Simulation summary

- [Sn(C2H8N2)(OH)]⁺ dissolved in water, distorted trigonal pyramidal, singlet, ligand bound by 2 amine N; ligand, in any protonation state: ethylenediamine: ωB97M-V/SMD//B3LYP-D4 with no outer waters minimum ligand amine N–Sn bond order (Wiberg) 0.43, WBI_max(Sn–N_amine), ligand 0.44, WBI of the Sn–O(hydroxide) bond 0.66